Computed values

Crystal & Space group & Method & Heat of formation [eV atom⁻¹] \\
\hline
orthorhombic C6H3Br3N2 & #29 & r²SCAN+rVV10 & 0.3 \\
Rb2LiBiF6 & Fm-3m & r2SCAN meta-GGA & -2.9 \\
orthorhombic Y4Zn5Ge6 (yttrium zinc germanide) & #36 & r2SCAN meta-GGA & -0.6 \\
monoclinic LiUCl6 (lithium uranium chloride) & #5 & r²SCAN+rVV10 & -2.0 \\
Y8Si3PTe3 & R-3m & r²SCAN+rVV10 & -1.3 \\
Y6GeC2Se3 & C2/m & r2SCAN meta-GGA & -1.4 \\
rhombohedral Hf2V3W intermetallic & #166 & r2SCAN meta-GGA & 0.0 \\
hexagonal Sc4AuGeC2 & #187 & r2SCAN meta-GGA & -0.7 \\
K2MgSnBr6 & P21/c & r²SCAN+rVV10 & -1.5 \\
monoclinic ordered La2Ga0.5Al0.5 & #12 & r2SCAN meta-GGA & -0.4 \\
Sr3AgAu3 & C2/m & r2SCAN meta-GGA & -0.7 \\
orthorhombic Ca2Rh5Si4 (calcium rhodium silicide) & #69 & r2SCAN meta-GGA & -0.9 \\
rhombohedral BaCa2Cu2Ge2 (barium calcium copper germanide) & #166 & r2SCAN meta-GGA & -0.5 \\
cubic Fr2YAgCl6 (francium yttrium silver chloride) & #225 & r²SCAN+rVV10 & -2.2 \\
Ca3AlP3 & Cmce & r2SCAN meta-GGA & -1.3 \\
Ba6AgAu5 & Immm & r2SCAN meta-GGA & -0.7 \\